Calculated properties

Crystal	Space group	Theory	Density [g/cm³]	Mean distance to the nearest neighbour [Å]	Lattice constant a [Å]	Mean distance from the Ga site to its 8 nearest neighbours [Å]
Ca2AgGa	Fm-3m	r2SCAN	4.338	3.176	7.335	3.176